Computed values

TASK gives a (11-20)-oriented film of Al2InNAs2 (≈8-Å-thick layer, indices in the ordered crystal's lattice basis) a conduction band minimum below the vacuum level of 3.76 eV.